VWRh₁₀ (space group Imm2, #44)
functional: SevenNet-0 (machine-learned potential)
heat of formation: -0.22 eV atom⁻¹

SrAuIn₂Ge (space group I4mm, #107)
functional: DFT-PBEsol
heat of formation: -0.51 eV atom⁻¹

LiFeS₂ (space group I4₁/amd, #141)
functional: WC
remark: doubtful: it includes the strain energy of another functional's geometry
heat of formation: -0.67 eV atom⁻¹

VSi (space group P2₁3, #198)
functional: DFT-r2SCAN
heat of formation: -0.45 eV atom⁻¹

CsPCl6 (space group F-43m)
functional: PET-OMat-S (machine-learned potential)
heat of formation: -1.16 eV atom⁻¹

Mg₂AgO₆Br (space group R3, #146)
functional: SCAN
remark: doubtful: it includes the strain energy of another functional's geometry
heat of formation: -0.99 eV atom⁻¹

MoRuFe2 (space group P4/mmm)
functional: DFT-PBEsol
remark: not the ground state
heat of formation: 0.04 eV atom⁻¹

AlB₄N₃P₂ (space group R3m, #160)
functional: TM
remark: doubtful: it includes the strain energy of another functional's geometry
heat of formation: -0.51 eV atom⁻¹

Y₃ScIn₄O₁₂ (space group Pm, #6)
functional: MACE-MPA-0 (machine-learned potential)
heat of formation: -2.64 eV atom⁻¹

HgMg5Se4Te2 (space group P3m1)
functional: DFT-r2SCAN
heat of formation: -1.12 eV atom⁻¹

SmMn₂Sn₂ (space group I4/mmm, #139)
functional: DFT-r2SCAN
heat of formation: -0.43 eV atom⁻¹

MnFe₃In₄ (space group P4/mmm, #123)
functional: SOGGA11
heat of formation: 0.21 eV atom⁻¹